First-principles data

trigonal Cd2SeCl2 in P3m1
functional: r²SCAN+rVV10
VB1–VB2 splitting at the VBM: 0.00 eV
smallest vertical gap to the next band up among states near the conduction band edge: 2.66 eV
minimum splitting between the top two valence bands near the VBM: 0.00 eV
energy separation between the CBM and the opposite-spin conduction band edge: 0.00 eV
depth of the highest opposite-spin valence state below the valence band maximum: 0.00 eV
mean in-plane effective mass of electrons m_e*: 0.24 m₀

monoclinic zinc orthoborate (Zn3(BO3)2) in C2/c
functional: r²SCAN
VB1–VB2 splitting at the VBM: 0.09 eV
smallest vertical gap to the next band up among states near the conduction band edge: 1.16 eV
minimum splitting between the top two valence bands near the VBM: 0.02 eV
energy separation between the CBM and the opposite-spin conduction band edge: 0.00 eV
depth of the highest opposite-spin valence state below the valence band maximum: 0.00 eV

trigonal CaGeAsBr3 in P3m1
functional: r²SCAN+rVV10
VB1–VB2 splitting at the VBM: 0.00 eV
smallest vertical gap to the next band up among states near the conduction band edge: 2.73 eV
minimum splitting between the top two valence bands near the VBM: 0.00 eV
mean in-plane effective mass of electrons m_e*: 0.10 m₀

NaLaPdO3 in C2/m
functional: a calculation of effective masses (r²SCAN on HSE06's structure, without spin-orbit coupling)
VB1–VB2 splitting at the VBM: 0.08 eV
smallest vertical gap to the next band up among states near the conduction band edge: 0.11 eV
minimum splitting between the top two valence bands near the VBM: 0.03 eV

CaY2H4O2 in I4/mmm
functional: r²SCAN
VB1–VB2 splitting at the VBM: 2.16 eV
smallest vertical gap to the next band up among states near the conduction band edge: 0.74 eV
minimum splitting between the top two valence bands near the VBM: 2.00 eV

tetragonal ZnMgO2 in I41/amd
functional: r²SCAN
VB1–VB2 splitting at the VBM: 0.02 eV

monoclinic Nb3Pb2TlO10 in C2/m
functional: r²SCAN
VB1–VB2 splitting at the VBM: 0.19 eV
smallest vertical gap to the next band up among states near the conduction band edge: 0.00 eV
minimum splitting between the top two valence bands near the VBM: 0.00 eV
energy separation between the CBM and the opposite-spin conduction band edge: 0.00 eV
depth of the highest opposite-spin valence state below the valence band maximum: 0.00 eV

tetragonal ZnAc2O4 in P4/nmm
functional: r²SCAN
VB1–VB2 splitting at the VBM: 0.00 eV
smallest vertical gap to the next band up among states near the conduction band edge: 0.49 eV
minimum splitting between the top two valence bands near the VBM: 0.00 eV

monoclinic Al7LiSi2N10 in P21
functional: r²SCAN
VB1–VB2 splitting at the VBM: 0.14 eV
smallest vertical gap to the next band up among states near the conduction band edge: 0.33 eV
minimum splitting between the top two valence bands near the VBM: 0.00 eV
energy separation between the CBM and the opposite-spin conduction band edge: 0.00 eV
depth of the highest opposite-spin valence state below the valence band maximum: 0.00 eV

rhombohedral NbIrAg2S4 in R3m
functional: r²SCAN+rVV10
VB1–VB2 splitting at the VBM: 1.03 eV
smallest vertical gap to the next band up among states near the conduction band edge: 1.07 eV
minimum splitting between the top two valence bands near the VBM: 0.87 eV
heavier-carrier mean m*: 0.62 m₀
electron–hole directional contrast: 17.8

monoclinic Mg2CuIBr4 in P21/m
functional: r²SCAN+rVV10
VB1–VB2 splitting at the VBM: 0.71 eV
smallest vertical gap to the next band up among states near the conduction band edge: 0.80 eV
minimum splitting between the top two valence bands near the VBM: 0.58 eV
lightest in-plane hole effective mass: 0.37 m₀
in-plane m*_h,max/m*_h,min: 135.4

monoclinic Sc2MgTe2Br4 in C2/m
functional: r²SCAN+rVV10
VB1–VB2 splitting at the VBM: 0.63 eV
smallest vertical gap to the next band up among states near the conduction band edge: 0.25 eV
minimum splitting between the top two valence bands near the VBM: 0.49 eV
lightest in-plane hole effective mass: 0.22 m₀
in-plane m*_h,max/m*_h,min: 12.0